First-principles data

Cu7Zn [Fm-3m], Au substituting for Zn, 1 in 4
functional: DFT (PBEsol)
remark: doubtful
substitutional energy: 0.21 eV